Computed values

r2SCAN+U run on (001) Ag2Ni2TeO6 surface (No. 12), top layer half a plane of Ag, then 3 O finished: m_loc of the uppermost Ni sites = 1.68 Bohr magnetons
r2SCAN+U run on (001) VP2O7 surface (No. 4), top layer O (out of PO2), then PO (out of PO2) and O finished: m_loc of the uppermost V sites = 0.80 Bohr magnetons